{"formula": "polar Pca2₁ phase of Hf0.25Zr0.75O2 with 12.5 cat.% Ga and compensating vacancies on 3.12% of O sites", "case": "zero stress, single Zr21Hf7Ga4O62 SQS, single domain, axis 1 ∥ long axis, axis 3 ∥ P (fluorite reference)", "xc": "DFT-HSE06", "remark": "not checked against measurements; the polar phase is strongly distorted", "elastic constant C11 [GPa]": 279, "elastic constant C22 [GPa]": 365, "elastic constant C33 [GPa]": 366, "elastic constant C23 [GPa]": 123, "elastic constant C13 [GPa]": 78, "elastic constant C12 [GPa]": 110}
{"formula": "polar orthorhombic (Pca21) Hf0.5Zr0.5O2 with Ba on 3.12% of the cation sites and Ta on 6.25% of the cation sites", "case": "stress-free, one quasi-random Zr15Hf14Ta2BaO64 cell, single domain, axis 1 the long one and 3 along the polarization as counted from fluorite", "xc": "DFT (LDA)", "remark": "not checked against measurements", "elastic constant C11 [GPa]": 389, "elastic constant C22 [GPa]": 385, "elastic constant C33 [GPa]": 354, "elastic constant C23 [GPa]": 131, "elastic constant C13 [GPa]": 123, "elastic constant C12 [GPa]": 162}
{"formula": "wurtzite AlN with As on 2.08% of the anion sites", "case": "stress-free, Al48N47As cell, single domain", "xc": "r²SCAN+rVV10", "remark": "not checked against measurements", "elastic constant C11 [GPa]": 395, "elastic constant C12 [GPa]": 138, "elastic constant C13 [GPa]": 105, "elastic constant C33 [GPa]": 372, "elastic constant C44 [GPa]": 118}
{"formula": "polar Pca2₁ phase of HfO2 with 3.12 cat.% Be and compensating vacancies on 1.56% of O sites", "case": "single-domain (111) epitaxial film at -2% in-plane biaxial strain, single Hf31BeO63 SQS, 1 ∥ long axis, 3 ∥ polarization defined relative to the fluorite phase", "xc": "DFT-PBEsol", "remark": "not checked against measurements", "elastic constant C11 [GPa]": 405, "elastic constant C22 [GPa]": 388, "elastic constant C33 [GPa]": 360, "elastic constant C23 [GPa]": 133, "elastic constant C13 [GPa]": 135, "elastic constant C12 [GPa]": 173}
{"formula": "cadmium-doped wurtzite ZnS (8.33% of cation sites)", "case": "zero pressure, one Zn44Cd4S48 SQS, single-domain state", "xc": "DFT-PBEsol", "remark": "not checked against measurements", "elastic constant C11 [GPa]": 121, "elastic constant C12 [GPa]": 59, "elastic constant C13 [GPa]": 46, "elastic constant C33 [GPa]": 143, "elastic constant C44 [GPa]": 27}
{"formula": "polar orthorhombic (Pca21) ZrO2 with Sr on 3.12% of the cation sites, compensating vacancies on 1.56% of the O sites and uncompensated vacancies on 1.56% of the O sites", "case": "stress-free, one quasi-random Zr31SrO62 cell, single domain, axis 1 the long one and 3 along the polarization as counted from fluorite", "xc": "DFT-HSE06", "remark": "not checked against measurements", "elastic constant C11 [GPa]": 333, "elastic constant C22 [GPa]": 372, "elastic constant C33 [GPa]": 371, "elastic constant C23 [GPa]": 123, "elastic constant C13 [GPa]": 100, "elastic constant C12 [GPa]": 129}
{"formula": "HfO2 (polar orthorhombic, No. 29) doped with Ba and W on 6.25% and 6.25% of the cation sites respectively", "case": "zero stress, single Hf28Ba2W2O64 SQS, single domain, axis 1 ∥ long axis, axis 3 ∥ P (fluorite reference)", "xc": "DFT-HSE06", "remark": "not checked against measurements", "elastic constant C11 [GPa]": 174, "elastic constant C22 [GPa]": 314, "elastic constant C33 [GPa]": 334, "elastic constant C23 [GPa]": 105, "elastic constant C13 [GPa]": 42, "elastic constant C12 [GPa]": 64}
{"formula": "cation–anion codoped Pca2₁ HfO2 (La on 3.12% of cation sites, H on 1.56% of anion sites)", "case": "zero stress, single Hf31LaO63H SQS, single domain, axis 1 ∥ long axis, axis 3 ∥ P (fluorite reference)", "xc": "DFT-HSE06", "remark": "not checked against measurements", "elastic constant C11 [GPa]": 362, "elastic constant C22 [GPa]": 410, "elastic constant C33 [GPa]": 401, "elastic constant C23 [GPa]": 132, "elastic constant C13 [GPa]": 103, "elastic constant C12 [GPa]": 140}
{"formula": "HfO2 (polar orthorhombic, No. 29) doped with Mg and Nb on 6.25% and 12.5% of the cation sites respectively", "case": "zero stress, single Hf26Nb4Mg2O64 SQS, single domain, axis 1 ∥ long axis, axis 3 ∥ P (fluorite reference)", "xc": "r²SCAN+rVV10", "remark": "not checked against measurements", "elastic constant C11 [GPa]": 363, "elastic constant C22 [GPa]": 394, "elastic constant C33 [GPa]": 389, "elastic constant C23 [GPa]": 125, "elastic constant C13 [GPa]": 99, "elastic constant C12 [GPa]": 136}
{"formula": "polar orthorhombic Hf0.25Zr0.75O2 with Si substituting for 3.12% of the cations", "case": "zero stress, single Zr24Hf7SiO64 SQS, single domain, axis 1 ∥ long axis, axis 3 ∥ P (fluorite reference)", "xc": "DFT-r2SCAN", "remark": "not checked against measurements", "elastic constant C11 [GPa]": 313, "elastic constant C22 [GPa]": 375, "elastic constant C33 [GPa]": 380, "elastic constant C23 [GPa]": 125, "elastic constant C13 [GPa]": 92, "elastic constant C12 [GPa]": 117}
{"formula": "polar orthorhombic ZrO2 with Sn substituting for 6.25% of the cations", "case": "single-domain (111) epitaxial film at +2% in-plane biaxial strain, single Zr30Sn2O64 SQS, 1 ∥ long axis, 3 ∥ polarization defined relative to the fluorite phase", "xc": "r²SCAN+rVV10", "remark": "not checked against measurements", "elastic constant C11 [GPa]": 247, "elastic constant C22 [GPa]": 357, "elastic constant C33 [GPa]": 358, "elastic constant C23 [GPa]": 107, "elastic constant C13 [GPa]": 56, "elastic constant C12 [GPa]": 83}
{"formula": "calcium-doped wurtzite ZnS (41.7% of cation sites)", "case": "zero pressure, one Zn28Ca20S48 SQS, single-domain state", "xc": "DFT-PBEsol", "remark": "not checked against measurements", "elastic constant C11 [GPa]": 55, "elastic constant C12 [GPa]": 37, "elastic constant C13 [GPa]": 38, "elastic constant C33 [GPa]": 60, "elastic constant C44 [GPa]": 17}
{"formula": "wurtzite Al0.67Sc0.33N with Ca on 4.17% of the cation sites and Hf on 4.17% of the cation sites", "case": "stress-free, one quasi-random Al28Sc16Hf2Ca2N48 cell, single domain", "xc": "DFT-PBEsol", "remark": "not checked against measurements", "elastic constant C11 [GPa]": 271, "elastic constant C12 [GPa]": 147, "elastic constant C13 [GPa]": 132, "elastic constant C33 [GPa]": 165, "elastic constant C44 [GPa]": 92}